Simulation summary

bixbyite indium oxide (space group Ia$\bar{3}$, no. 206), iron atom occupying an indium lattice site, indium site of point symmetry S$_6$, charge-neutral, total spin moment 5 μ$_B$ per defect, defect density 1e20 cm⁻³
functional: PBEsol (partly with r²SCAN force constants) + T-matrix and Boltzmann transport
remark: the same calculation in r2SCAN missed its lab check; leaves out scattering by the defect's spin or reorientation
relative reduction in κ$_{ph}$ (300 K): 3.0 %
defect-induced thermal resistivity at 300 K: 2.4 m K/kW

monoclinic ZrO2 (space group P21/c), N on O's site, threefold O site, charge -1, no free-carrier scattering, 1e20 defects/cm³, averaged over directions
functional: r²SCAN + T-matrix and Boltzmann transport
remark: this method missed its lab check on dopants that give free carriers; the defect's scattering is probably a little low; the host's anharmonic force constants fit less well than usual
relative reduction in κ$_{ph}$ (300 K): 2.0 %
defect-induced thermal resistivity at 300 K: 1.9 m K/kW

wurtzite AlN (space group P63mc), Li on Al's site, neutral, 2 unpaired electrons, 1e20 defects/cm³, averaged over directions
functional: PBEsol (partly with r²SCAN force constants) + T-matrix and Boltzmann transport
remark: the same calculation in r2SCAN missed its lab check; leaves out scattering by the defect's spin or reorientation; the change in the bonds probably reaches beyond the atoms calculated; rough, as its electronic state depends on the k-points; sensitive to a small gap between the defect's levels
relative reduction in κ$_{ph}$ (300 K): 59 %
defect-induced thermal resistivity at 300 K: 4.6 m K/kW

beta-Ga2O3 (space group C2/m), Pt on Ga's site, octahedral Ga site, charge +1, no free-carrier scattering, 1e20 defects/cm³, averaged over directions
functional: HSE06 (partly with r²SCAN force constants) + T-matrix and Boltzmann transport
remark: the same calculation in r2SCAN missed its lab check on dopants that give free carriers; the defect's scattering is probably a little low; probably a little high, from the phonon mesh
relative reduction in κ$_{ph}$ (300 K): 9.4 %
defect-induced thermal resistivity at 300 K: 6.4 m K/kW

cubic aluminum antimonide (space group F$\bar{4}$3m, no. 216), hydrogen atom occupying an antimony lattice site, charge state -2, off-site H (interstitial–vacancy-like), free-carrier scattering neglected, defect concentration 1×10²⁰ cm⁻³
functional: HSE06 (partly with r²SCAN force constants) + T-matrix and Boltzmann transport
remark: the same calculation in r2SCAN missed its lab check on dopants that give free carriers; the defect's scattering is probably a little low; from a small supercell, whose images affect the defect strongly; rough, as an atom is too loosely held to be harmonic
relative reduction in κ$_{ph}$ (300 K): 89 %
defect-induced thermal resistivity at 300 K: 120 m K/kW

wurtzite zinc oxide (space group P6$_3$mc, no. 186), interstitial fluorine atom, defect charge -1, conc. 1E20 cm-3, w/o free-carrier scattering, directional avg.
functional: HSE06 (partly with r²SCAN force constants) + T-matrix and Boltzmann transport
remark: the same calculation in r2SCAN missed its lab check on dopants that give free carriers; the defect's scattering is probably a little low
relative reduction in κ$_{ph}$ (300 K): 22 %
defect-induced thermal resistivity at 300 K: 5.1 m K/kW

alpha-Al2O3 (space group R-3c), Y on Al's site, neutral, 1e20 defects/cm³, averaged over directions
functional: PBEsol (partly with r²SCAN force constants) + T-matrix and Boltzmann transport
remark: the same calculation in r2SCAN missed its lab check
relative reduction in κ$_{ph}$ (300 K): 28 %
defect-induced thermal resistivity at 300 K: 11 m K/kW

zinc-blende indium phosphide, molybdenum atom occupying an indium lattice site, defect conc. 1E20/cm3, q = +1, 2 unpaired e⁻, excl. free-carrier scattering
functional: HSE06 (partly with r²SCAN force constants) + T-matrix and Boltzmann transport
remark: the same calculation in r2SCAN missed its lab check on dopants that give free carriers; the defect's scattering is probably a little low; leaves out scattering by the defect's spin or reorientation
relative reduction in κ$_{ph}$ (300 K): 44 %
defect-induced thermal resistivity at 300 K: 11 m K/kW

B3 aluminum phosphide, arsenic atom occupying an aluminum lattice site, net charge +2 per defect, number density 1 x 10^20/cm^3, scattering by free charge carriers excluded
functional: r²SCAN + T-matrix and Boltzmann transport
remark: this method missed its lab check on dopants that give free carriers; the defect's scattering is probably a little low
relative reduction in κ$_{ph}$ (300 K): 45 %
defect-induced thermal resistivity at 300 K: 7.6 m K/kW

3C-SiC (space group F-43m), Ta on C's site, charge +3, Ta relaxed off the site, like an interstitial beside a vacancy, no free-carrier scattering, 1e20 defects/cm³
functional: r²SCAN + T-matrix and Boltzmann transport
remark: this method missed its lab check on dopants that give free carriers; the defect's scattering is probably a little low; may not be converged in the phonon mesh
relative reduction in κ$_{ph}$ (300 K): 77 %
defect-induced thermal resistivity at 300 K: 6.7 m K/kW

c-boron nitride, carbon atom occupying a boron lattice site, neutral charge state, 1 unpaired electron, defect concentration 1 × 10²⁰ cm⁻³
functional: r²SCAN + T-matrix and Boltzmann transport
remark: this method missed its lab check; leaves out scattering by the defect's spin or reorientation
relative reduction in κ$_{ph}$ (300 K): 29 %
defect-induced thermal resistivity at 300 K: 0.50 m K/kW

cubic carbon (space group Fd$\bar{3}$m, no. 227), sodium substitutional, defect conc. 1E20/cm3, q = +1, 2 unpaired e⁻, excl. free-carrier scattering
functional: HSE06 (partly with r²SCAN force constants) + T-matrix and Boltzmann transport
remark: the same calculation in r2SCAN missed its lab check on dopants that give free carriers; leaves out scattering by the defect's spin or reorientation; rough, as its spin state depends on the k-points
relative reduction in κ$_{ph}$ (300 K): 76 %
defect-induced thermal resistivity at 300 K: 1.2 m K/kW

MgO (space group Fm-3m), Au on Mg's site, charge +1, 2 unpaired electrons, no free-carrier scattering, 1e20 defects/cm³
functional: r²SCAN + T-matrix and Boltzmann transport
remark: this method missed its lab check on dopants that give free carriers; the defect's scattering is probably a little low; leaves out scattering by the defect's spin or reorientation
relative reduction in κ$_{ph}$ (300 K): 31 %
defect-induced thermal resistivity at 300 K: 8.4 m K/kW

β-silicon nitride, erbium atom occupying a silicon lattice site, defect charge -1, conc. 1E20 cm-3, w/o free-carrier scattering, directional avg.
functional: HSE06 (partly with r²SCAN force constants) + T-matrix and Boltzmann transport
remark: the same calculation in r2SCAN missed its lab check on dopants that give free carriers; the defect's scattering is probably a little low; this method makes the pure crystal's conductivity far too high; a defect's relative effect may be much too large
relative reduction in κ$_{ph}$ (300 K): 76 %

cubic boron arsenide (space group F$\bar{4}$3m, no. 216), interstitial sodium atom, net charge +1 per defect, number density 1 x 10^20/cm^3, scattering by free charge carriers excluded
functional: HSE06 (partly with r²SCAN force constants) + T-matrix and Boltzmann transport
remark: the same calculation in r2SCAN missed its lab check on dopants that give free carriers
relative reduction in κ$_{ph}$ (300 K): 88 %
defect-induced thermal resistivity at 300 K: 4.7 m K/kW

m-hafnium oxide, silicon atom occupying a hafnium lattice site, defect charge -2, conc. 1E20 cm-3, w/o free-carrier scattering, directional avg.
functional: r²SCAN + T-matrix and Boltzmann transport
remark: this method missed its lab check on dopants that give free carriers; the defect's scattering is probably a little low; the host's anharmonic force constants fit less well than usual
relative reduction in κ$_{ph}$ (300 K): 19 %
defect-induced thermal resistivity at 300 K: 18 m K/kW

zinc-blende gallium arsenide, As vacancy, net charge +1 per defect, number density 1 x 10^20/cm^3, scattering by free charge carriers excluded
functional: r²SCAN + T-matrix and Boltzmann transport
remark: this method missed its lab check on dopants that give free carriers; the defect's scattering is probably a little low; a lower structure may have been missed; this charge state may not be the stable one
relative reduction in κ$_{ph}$ (300 K): 62 %
defect-induced thermal resistivity at 300 K: 39 m K/kW

c-boron phosphide, antimony atom occupying a boron lattice site, 1 × 10²⁰ cm⁻³ defects in the +1 charge state, 1 unpaired electron each, excluding scattering by free carriers
functional: HSE06 (partly with r²SCAN force constants) + T-matrix and Boltzmann transport
remark: the same calculation in r2SCAN missed its lab check on dopants that give free carriers; leaves out scattering by the defect's spin or reorientation; from a small supercell, whose images affect the defect strongly
relative reduction in κ$_{ph}$ (300 K): 74 %
defect-induced thermal resistivity at 300 K: 5.2 m K/kW

c-silicon, niobium substitutional, defect charge +1, Nb in a relaxed off-site position, scattering by free carriers excluded, 1e20 defects per cm³
functional: HSE06 (partly with r²SCAN force constants) + T-matrix and Boltzmann transport
remark: the same calculation in r2SCAN missed its lab check on dopants that give free carriers; from a small supercell, whose images affect the defect strongly
relative reduction in κ$_{ph}$ (300 K): 61 %
defect-induced thermal resistivity at 300 K: 9.0 m K/kW

hexagonal gallium nitride, titanium atom occupying a gallium lattice site, defect charge +1, conc. 1E20 cm-3, w/o free-carrier scattering, directional avg.
functional: r²SCAN + T-matrix and Boltzmann transport
remark: this method missed its lab check on dopants that give free carriers; the defect's scattering is probably a little low
relative reduction in κ$_{ph}$ (300 K): 25 %
defect-induced thermal resistivity at 300 K: 1.4 m K/kW

rhombohedral indium gallium zinc oxide (space group R3m, no. 160), interstitial hydrogen atom, modeled as ordered, 1 x 10^20 defects per cm^3 of charge +1, ignoring phonon scattering by free carriers, mean over all directions
functional: r²SCAN + T-matrix and Boltzmann transport
remark: this method missed its lab check on dopants that give free carriers; the defect's scattering is probably a little low; the real, disordered material conducts heat much less well; probably a little high, from the phonon mesh; rough, as an atom is too loosely held to be harmonic
relative reduction in κ$_{ph}$ (300 K): 24 %
defect-induced thermal resistivity at 300 K: 13 m K/kW

wurtzite indium nitride, interstitial hydrogen atom, defect charge +1, conc. 1E20 cm-3, w/o free-carrier scattering, directional avg.
functional: r²SCAN + T-matrix and Boltzmann transport
remark: this method missed its lab check on dopants that give free carriers; the defect's scattering is probably a little low; rough, as an atom is too loosely held to be harmonic
relative reduction in κ$_{ph}$ (300 K): 46 %
defect-induced thermal resistivity at 300 K: 7.2 m K/kW

zinc-blende GeSi (space group F-43m), interstitial H, ordered model, charge +1, no free-carrier scattering, 1e20 defects/cm³
functional: PBEsol (partly with r²SCAN force constants) + T-matrix and Boltzmann transport
remark: the same calculation in r2SCAN missed its lab check on dopants that give free carriers; the real, disordered material conducts heat much less well; rough, as an atom is too loosely held to be harmonic
relative reduction in κ$_{ph}$ (300 K): 39 %
defect-induced thermal resistivity at 300 K: 5.8 m K/kW

zinc-blende aluminum arsenide, copper atom occupying an aluminum lattice site, net charge -2 per defect, number density 1 x 10^20/cm^3, scattering by free charge carriers excluded
functional: r²SCAN + T-matrix and Boltzmann transport
remark: this method missed its lab check on dopants that give free carriers; the defect's scattering is probably a little low
relative reduction in κ$_{ph}$ (300 K): 58 %
defect-induced thermal resistivity at 300 K: 14 m K/kW